Compound & Symmetry & System & Functional & Remark & Isotropic hyperfine constant a(²⁹Si) [MHz] & Silicon-29 dipolar hyperfine coupling constant (A∥ − A$_{iso}$)/2 [MHz] \\
\hline
diamond cubic Si & - & C$_\text{Si}$–Zn$_\text{Si}$ pair, charge 0, spin 1, about C3v symmetry, nucleus: Si with 4 Si at 2.36 Å, 5.95 Å from the atom with the most spin, mean of 6 alike & DD-PBE0 on HSE06 geometries & the isotropic part lacks core polarization & -1.97 & -1.16 \\
4H-SiC & P63mc & O on C's site next to a vacancy of C, 4H polytype, charge +1, spin 1/2, on the hexagonal site of C and the quasi-cubic site of C, about Cs symmetry, nucleus: Si with 4 C at 1.88 to 1.90 Å, 3.06 Å from the atom with the most spin, mean of 2 alike & HSE06 & the isotropic part lacks core polarization & -20.4 & -2.44 \\
beta-Si$_3$N$_4$ & P6$_3$/m & point defect As$_\text{N}$, charge -3, spin 1/2, on the N site with 3 Si at a mean 1.74 Å, about C1 symmetry, nucleus: Si with 4 N at 1.71 to 1.75 Å, 5.29 Å from the atom with the most spin & DD-PBE0 on HSE06 geometries & this charge is never the stable one; the isotropic part lacks core polarization & -14.9 & -0.62 \\
α-quartz SiO2 & P3221 & interstitial F, charge 0, spin 1/2, about C1 symmetry, nucleus: Si with 1 F at 1.62 Å and 4 O at 1.62 to 2.04 Å, 2.04 Å from the atom with the most spin & PBEsol on HSE06 geometries & the isotropic part lacks core polarization & 11.6 & -0.55 \\
Si$_2$N$_2$O & Cmc2$_1$ & O$_\text{N}$–V$_\text{N}$ pair, charge +1, spin 1/2, about C1 symmetry, nucleus: Si with 1 O at 1.63 Å and 1 N at 1.74 Å, 2.56 Å from the atom with the most spin & DD-PBE0 on HSE06 geometries & this charge is never the stable one; the isotropic part lacks core polarization & 56.8 & -27.6 \\